First-principles data

C9H11NO5S [P2_1, #4] by r2SCAN+rVV10 => V_zz(N) 2.84 ×10²¹ V/m², η of the EFG at N 0.24, magnitude of e²qQ/h at the N site 1.40 MHz, max. NQR freq. (N) 1.14 MHz, V_zz(S) 2.18 ×10²¹ V/m², η of the EFG at S 0.62
WBi6O12 [R-3, #148] by r2SCAN shifted to the HSE06 gap + spin-orbit coupling => direct absorption edge (α = 1 μm⁻¹) 3.32 eV, calculated absorption threshold measured from the band-gap energy 0.43 eV, direct absorption edge (α = 10 μm⁻¹) 3.53 eV, α_direct at λ = 589 nm 0.00 per μm, ideal solar cell efficiency for a 0.5 μm thick absorber with direct absorption only 1.9 %
InAu2Ba2 [C2/c, #15] by DFT (r2SCAN) => hyperbolic spectral bandwidth Δ(ħω) 0.00 eV, mean imaginary part of the interband dielectric function from 800 to 2500 nm 37
CeKRbF6 [P-31c, #163] by DFT (r2SCAN) => energy above the ground-state hull 75 meV atom⁻¹, cohesive energy E_c 4.77 eV/atom, density 3.20 g cm⁻³
SrF3 [Cmcm, #63] by DFT (r2SCAN) => fluorine 2p occupation number per atom 5.5, occupied F 2p band center relative to the valence band maximum -1.21 eV
Al9Mn3Ge [P6_3/mmc, #194] by DFT (r2SCAN) => calculated band gap E_g 0.0 eV
InFeKF6 [C2/c, #15] by r2SCAN+U => μ_Fe 3.50 μ_B
BiZn3Au4Sr2 [P-4m2, #115] by DFT (r2SCAN) => gold 5d occupation number per atom 9.8, occupied Au 5d band centre relative to E_F -4.77 eV, zinc 3d occupation number per atom 10, occupied Zn 3d band centre relative to E_F -7.51 eV, bismuth 6s occupation number per atom 1.9, occupied Bi 6s band centre relative to E_F -11.24 eV
CrBe2KF8 [R-3, #148] by r2SCAN+U => average Bader charge of K 0.92 e, average Bader charge of Be 1.78 e, average Bader charge of Cr 2.11 e, average Bader charge of F -0.82 e
Sr6Nb2O11 [P1] by DFT (r2SCAN) => hole mass m_h at 4° off the b-axis 3.9 mₑ, m* of holes at 7° from the normal to (100) 9.7 mₑ
vysotskite (palladium sulfide) by DFT (r2SCAN) => C11 181 GPa, C12 94.3 GPa, C13 91.8 GPa, C33 202 GPa, C44 25.9 GPa, C66 43.3 GPa
CrMnCa2O6 [P-1, #2] by r2SCAN+U => C11 320 GPa, C12 133 GPa, C13 138 GPa, C22 313 GPa, C23 125 GPa, C33 328 GPa